The (100) surface of BaTe$_{3}$O$_{8}$ (P4$_{2}$/m, tetragonal) was studied in r2SCAN+rVV10 (remark: may be polar), where its surface energy γ equals 1.0 J/m².

Within r2SCAN+rVV10, the (001) surface of HfF4 (I4/mmm) is found to have a surface energy γ of 0.3 J/m².